DFT results

We ran r2SCAN+U on Li$_3$VTe$_2$O$_9$ (space group #2) and found that its total magnetic moment per atom is 0.00 μB per atom.

When Li$_2$Fe$_4$O$_7$ (space group #4) is calculated with r2SCAN+U, the formation enthalpy is -1.76 eV per atom.

When CsCr$_2$Cl$_6$ (space group #227) is calculated with PBE, the D$_{calc}$ is 2.93 g/cm3, the energy above the convex hull of competing phases is 63 meV atom⁻¹, the E$_{coh}$ is 3.25 eV per atom and the electronic DOS g(E$_F$) is 0.47 per eV per atom.

When BaCuO$_2$ (space group #63) is calculated with r2SCAN+rVV10, the largest atom-resolved magnetic moment is 0.56 Bohr magnetons, the μ_0M_s is 0.00 T and the E(lowest non-FM order) − E(FM) is -6.1 meV per magnetic atom.

When YRhTe (space group #62) is calculated with PBE, the D$_{calc}$ is 8.19 g/cm3, the E$_{coh}$ is 5.11 eV per atom and the electronic DOS g(E$_F$) is 0.15 per eV per atom.

When NaLaO$_2$ (space group #141) is calculated with r2SCAN+rVV10, the D$_{calc}$ is 4.96 g/cm3, the energy above the convex hull of competing phases is -63 meV atom⁻¹ and the E$_{coh}$ is 5.69 eV per atom.

When BaLu$_2$F$_8$ (space group #12) is calculated with r2SCAN+U ΔSCF, scaled to measurement, the estimated lowest Eu²⁺ 4f→5d absorption energy is 3.75 eV.

We ran r2SCAN+rVV10 on Zn$_2$In$_2$S$_5$ (space group #186) (remark: the crystal is unstable) and found that its ΔE$_{rxn}$ for S(s) loss is 0.33 eV per S atom.

When SrZnBiH (space group #156) is calculated with HSE06, the calculated energy gap is 1.07 eV.

When NiMo$_2$S$_4$ (space group #2) is calculated with r²SCAN, the calculated energy gap is 0.00 eV.

We ran r²SCAN on Zr$_6$Co$_{23}$ (space group #225) and found that its D$_{calc}$ is 8.35 g/cm3, its energy above the convex hull of competing phases is -40 meV atom⁻¹, its E$_{coh}$ is 5.12 eV per atom and its electronic DOS g(E$_F$) is 0.68 per eV per atom.

When CsLa$_2$Ni$_2$Se$_2$ (space group #166) is calculated with r2SCAN+rVV10, the cell volume per atom is 27.7 A^3/atom.

When ReTcTe$_4$ (space group #2) is calculated with r2SCAN+rVV10, the calculated isolated monolayer bandgap is 0.94 eV.

We ran r²SCAN on TmCd$_3$ (space group #63) and found that its Tm d-projected density of states at the Fermi level is 1.15 per eV per Tm atom.

We ran r²SCAN on LiRhH$_3$ (space group #194) and found that its Bader charge on H is -0.29 e.

We ran PBE on RuBe$_3$ (space group #194) and found that its shear modulus is 52.1 GPa and its E is 142 GPa.